DFT results

hybrid DFT (HSE06) predicts that a (10-10) slab of AuIr2Y3Mg3 (about 13 Å thick (on the ordered crystal's own axes), with La for the outermost Y) has a calculated bandgap of 0.0 eV.
hybrid DFT (HSE06) predicts that an Au3Zr(100) slab (Pmmn, orthorhombic) (12.0 Å film) has a calculated bandgap of 0.0 eV.